| formula | symmetry | case | method | specific surface energy [J m-2] |
|---|---|---|---|---|
| La3Mg3Ni2Zn | P-62m | (11-21) surface, no spin | r²SCAN | 0.91 |
| TiPt2Au | P4/nmm, No. 129 | (001) slab, another cut | r²SCAN | 1.83 |
| LaRhSb | Pnma, No. 62 | (101) slab | r2SCAN+rVV10 | 1.06 |
| ScGe (scandium monogermanide) | Cmcm, No. 63 | (001) slab | r²SCAN | 1.26 |
| Ba2CuNiN2 | P2_1/m, No. 11 | (001) slab | r²SCAN | 1.09 |
| Pt2AuGa | P2/m, No. 10 | (101) slab | r²SCAN | 1.25 |
| LaYTe3 | Pnma, No. 62 | (100) slab | r2SCAN+rVV10 | 0.68 |
| Ni3S4 | Fd-3m | (311) surface, no spin | PBE | 0.66 |